Task: estimate the r²SCAN result for Y8Si5C in I-4, #82 (remark: without LO-TO splitting).
Answer: top optical phonon 362 cm-1

Q: What does GGA-PBEsol give for BaZn2As2 in P4/mmm (remark: without LO-TO splitting)?
A: The top optical phonon is 174 cm-1.